Simulation summary

Within r2SCAN meta-GGA, Pt2MnLu2 in P4/mbm, #127 is found to have a magnetic moment of 0.00 μB per atom.

Within r²SCAN+U, O3-sodium ferrite is found to have a D_calc of 4.33 g/cc. In the lab, NaFeO2 (phase not stated) shows a density of 4.05 g/cm³.